crystal & case & method & remark & isotropic part of the zinc-67 hyperfine coupling [MHz] & ⁶⁷Zn dipolar hyperfine coupling T (A∥ = a$_{iso}$ + 2T) [MHz] \\
\hline
wurtzite ZnO & H$_{\mathrm{i}}$–Cu$_{\mathrm{Zn}}$, charge +1, spin 1/2, about Cs symmetry, nucleus: Zn with 4 O at 1.97 to 2.02 Å, 3.56 Å from the atom with the most spin & hybrid DFT (HSE06) & the isotropic part lacks core polarization & 0.71 & 0.66 \\